compound; system; method; remark; result
iPrOH adsorbed on 4H-SiC(0001), with one OH on each top Si atom; coverage 1.02 per nm², intact; r²SCAN+rVV10; an idealized termination; "net atoms-in-molecules (Bader) charge on the adsorbate 0.03 e; vacuum level shift ΔE_vac due to adsorption -0.24 eV"
1,2,4-triazole adsorbed on bare Mo(110); molecularly adsorbed at 0.89 per nm²; r²SCAN+rVV10; -; "net atoms-in-molecules (Bader) charge on the adsorbate -1.12 e; adsorption-induced work function change -0.61 eV"
NbCl5 adsorbed on bare Si(100), with buckled dimers (p(2×2)); coverage 0.85 per nm², intact; r²SCAN+rVV10; "the gap nearly closes, so it's sensitive to the cell and method; at best metastable, as a reacted form is lower in r2SCAN+rVV10"; "net atoms-in-molecules (Bader) charge on the adsorbate -2.16 e; vacuum level shift ΔE_vac due to adsorption 0.62 eV; absolute value of the Hirshfeld magnetic moment on the adsorbate 2.57 Bohr magnetons"
RuO₄ adsorbed on Ru(0001) bearing a monolayer H overlayer in fcc hollows; molecularly adsorbed at 0.99 per nm²; r²SCAN+rVV10; at best metastable, as a reacted form is lower in r2SCAN+rVV10; "net atoms-in-molecules (Bader) charge on the adsorbate -0.73 e; adsorption-induced work function change 0.83 eV"
H₂ on PF₃-precovered Ir(111) (2.9 PF₃/nm²); cell cross-section 1.03 nm^2; rev-vdW-DF2; -; "net QTAIM charge on the adsorbate -0.01 e; work function change upon adsorption, ΔΦ -0.03 eV; top harmonic vibrational frequency of the adsorbed species 4255 cm-1"
Ru(EtCp)2 adsorbed on Si0.5Ge0.5(100)-(2×1), with one H on each dimer atom; molecularly adsorbed at 0.82 per nm²; r²SCAN+rVV10; one random arrangement of the alloy; "net atoms-in-molecules (Bader) charge on the adsorbate 0.00 e; vacuum level shift ΔE_vac due to adsorption -0.28 eV"
AlHF on Al-terminated RuAl(100); -; rev-vdW-DF2; -; "net QTAIM charge on the adsorbate -1.01 e; change in work function due to adsorption of one adsorbate per 1.07 nm² 0.56 eV; top harmonic vibrational frequency of the adsorbed species 1251 cm-1"
SiMe2(NMe2)2 adsorbed on hydroxylated wurtzite ZnO(10-10), with 3.0 terminal OH, 3.0 bridging OH and 3.0 H2O per nm²; molecularly adsorbed at 0.75 per nm²; r²SCAN+rVV10; -; "net atoms-in-molecules (Bader) charge on the adsorbate 0.08 e; vacuum level shift ΔE_vac due to adsorption -0.69 eV"